Computed values

| compound | symmetry | case | functional | calculated min. direct gap [eV] |
|---|---|---|---|---|
| Y2ScAlN4 | C2/m | -1% uniaxial strain along [010] | HSE | 2.314 |
| Pb₃Be₂S₅ | I4/mmm, #139 | - | HSE | 1.431 |